According to HISS, extra O atom at an interstitial site near the amorphous Al₂O₃/amorphous SiO₂ interface (0.9 Å into the amorphous Al2O3 from interface 2, bonded to 4 Al at charge +2, bonded to 4 Al at charge -2) (remark: one site in one model; the glass itself may hold the carrier; the defect moves or rebonds away from this site; an unsure charge correction; the same calculation in HSE06 missed its lab check) has an E(+2/0) − E_V, with E_V of amorphous Al₂O₃ of 0.94 eV.
According to GGA-PBEsol, the band of the bend of OH bonded to Al and Si (one mode per cell) at the reacting site after the step O-SiMe3* + Al2Me6 → O-Al2Me5* + SiMe4 (earlier: SiMe3(NMe2) binds at O-H and loses NMe2 as HNMe2) on α-cristobalite SiO₂(101) with a single-silanol density of 4.9 nm⁻² (1.6 nm² cell) (remark: not checked against measurements; the product may have lower forms) has an out-of-plane IR intensity per cell of 110 km/mol.
According to GGA-PBEsol, Si self-diffusion along the Σ5 (210)[001] symmetric tilt grain boundary in diamond-cubic Si (charge 0) (remark: not checked against measurements) has an Arrhenius activation energy for diffusion along [001], including any point-defect formation term of 2.76 eV and an Arrhenius activation energy for diffusion along [1-20], including any point-defect formation term of 2.76 eV.
At the ωB97M-V/SMD//B3LYP-D4 level, the aqueous cleavage of the Ge-O bond of GeF3-OSi(OH)3 (a cluster model of a silicate of Ge) by HF2⁻ (3 further explicit waters, etchant at 1 mol/L, associative path) (remark: this method missed its lab check) shows an electronic energy of the first intermediate (adduct) relative to the separated reactants of -140.1 kJ/mol, an electronic energy change from the separated reactants to the second transition state, in which a new Ge–O bond is formed of -127.0 kJ/mol, a ΔE_elec of INT2 (adduct) vs. separated reactants of -166.0 kJ/mol, a relative electronic energy of TS3 (transfer of 3 H, separated reactants = 0) of -143.5 kJ/mol, an electronic energy of the third intermediate (an adduct) with respect to the isolated reactants of -148.1 kJ/mol and a TS4 electronic energy relative to infinitely separated reactants (Ge-O bond scission) of -121.0 kJ/mol.
At the HSE06 on r²SCAN geometries level, an O atom (bonded to 2 In and 1 Zn; 3.85 Å from the defect) at an O vacancy holding one H (charge -1; as H on metal; the missing O was bonded to 3 In and 1 Zn; nearest metals Zn at 1.7 Å, In at 1.9 Å, In at 2.7 Å, Zn at 3.1 Å and In at 3.2 Å) in amorphous In-Ga-Zn oxide (In:Ga:Zn = 5:1:6) (remark: such values missed their lab check; a learned potential made the glass; metals trap two of the electrons, and in HSE06 such forms are almost never as stable as charge +1) shows a NQCC C_Q for ¹⁷O of 4.73 MHz.
According to PBEsol on rescaled r²SCAN geometries (VASP), Ga substituting for Au at the (111) coherent twin boundary in gold (Fm-3m) (remark: not checked against measurements) has an E_seg at the site nearest the fault plane, negative for binding of -0.035 eV.
According to r²SCAN, an O atom (bonded to 4 Zn; 3.35 Å from the defect) at interstitial H (charge +1; as a hydroxyl; nearest metals Zn at 2.3 Å, Zn at 2.5 Å, Ga at 2.6 Å, Zn at 2.8 Å and Ga at 2.9 Å) in amorphous Ga-Zn oxide (Ga:Zn = 1:2) (remark: not checked against measurements; a learned potential made the glass; includes a lasting rearrangement of the glass; without the cell's charged background, about 0.2 eV higher per unit of positive charge; with the core hole its sign may differ) has an initial-state O 1s core-level binding energy shift relative to the O average in the defect-free film of 0.03 eV and an initial-state O 1s core-level binding energy shift relative to the same atom in the defect-free structure of -0.32 eV.
According to ωB97X-D3(BJ), the gas-phase abstraction Sn(CH3)4 + CH3 → Sn(CH2)(CH3)3 + CH4 has a Hirshfeld partial charge on the Sn atom of the first product of 0.51 e, a r(C–H) for the bond formed in the second product of 1.10 angstrom, a MBO(C–H) for the new bond in the second product of 1.00 and a q(C) (Hirshfeld, second product) of -0.17 e.
At the HISS level, a near-interface Si vacancy, HfO₂/SiO₂ on (110) Si (6.5 Å into the Si from interface 1, the upper (110) face of Si against SiO2, at a site bonded to 4 Si, Fermi level at the VBM of Si, against Si) (remark: one site in one model; a nearby site is lower; a lower state of another sort isn't counted; a broken-symmetry spin state; not checked against measurements) shows a formation energy, charge state 0 of 3.98 eV.
At the r²SCAN+rVV10 + spin-orbit coupling level, a W-site Mn next to a Se-site O in an unsupported 2H-WSe₂ monolayer (remark: such values missed their lab check) shows a transition level ε(0/+) measured from the VBM of -0.14 eV, a transition level ε(0/+) measured down from the CBM of 1.55 eV, a position of the +1/0 defect transition level relative to E_vac of -5.23 eV, a transition level ε(-/0) measured from the VBM of 0.95 eV, a transition level ε(-/0) measured down from the CBM of 0.47 eV and a position of the 0/-1 defect transition level relative to E_vac of -4.14 eV.
At the DD-PBE0 on HSE06 geometries level, the Mg–vacancy complex (Mg(Ga)–V(P)) in gallium monophosphide (charge -1, spin 1/2, about Cs symmetry, nucleus: Mg with 3 P at 2.52 to 2.55 Å, part of the defect, 3.28 Å from the atom with the most spin) shows a ²⁵Mg quadrupolar coupling constant C_Q of 5.21 MHz and a ∫(ρ↑ − ρ↓) dV over the atom's Voronoi cell of 0.047 electrons.
At the r²SCAN on HSE06 geometries level, substitutional Rh on the Hf site (Rh(Hf)) in monoclinic hafnium(IV) oxide (charge -2, spin 1/2, about C1 symmetry, nucleus: O with 3 Hf at 2.08 to 2.14 Å, 2.54 Å from the atom with the most spin) (remark: the sign means little, as η is near 1) shows a ¹⁷O NQCC of -0.68 MHz.
At the DD-PBE0 on HSE06 geometries level, B on Al's site next to Li on Al's site in wurtzite AlN (P63mc) (charge 0, spin 1, about C1 symmetry, nucleus: Al with 4 N at 1.87 to 1.96 Å, 1.96 Å from the atom with the most spin) (remark: the isotropic part lacks core polarization) shows an a_iso(²⁷Al) of -12.4 MHz and an axial part b of the aluminum-27 hyperfine interaction (A∥ = A_iso + 2b) of 0.42 MHz.
At the transition-state theory on RPBE//r²SCAN+rVV10 level, the etch step (*N)SiF3 + HF(g) + HF(g) → *NH + HF(g) + SiF4(g) (HF breaking the last Si-N back bond, with a second HF as the proton's relay; once the site has reacted with 2 HF) on β-Si₃N₄(0001) surface with 6.0 F atoms and 6.0 NH groups per nm² (1.50 nm² cell) (remark: r2SCAN+rVV10 missed its lab check on barriers) shows a log10 of the rate constant in s⁻¹ for reaction from the adsorbed state at 25 °C of -11.1 and a log10 of the rate constant in s⁻¹ for reaction from the adsorbed state at 250 °C of -1.8.
At the RPBE//rev-vdW-DF2 level, the reaction Mo(N(CH3)2)3* → Mo(N(CH3)2)2* + N(CH3)2* on Mo/Si-terminated tetragonal MoSi2(110) shows an activation barrier relative to the adsorbed reactant of 0.98 eV.
At the level of a mean-field microkinetic model on r²SCAN+rVV10//rev-vdW-DF2 (worse than guessing on published processes), thermal ALD of W on W(110) from WCl6, then SiH(CH3)3 (doses: 10 Pa for 2 s then 100 Pa for 10 s, with 5 s purges) (remark: this model missed its lab check; saturation is unsure, as dense layers rebuild the surface; no growth of W, with solid C favoured; that may be false, as this functional puts deposition too far uphill) shows a net number of W atoms deposited per unit area per cycle at 100 °C of 0.00 atoms/nm², a net number of W atoms deposited per unit area per cycle at 200 °C of 0.00 atoms/nm², a net number of W atoms deposited per unit area per cycle at 300 °C of 0.00 atoms/nm² and a net number of W atoms deposited per unit area per cycle at 400 °C of 0.00 atoms/nm².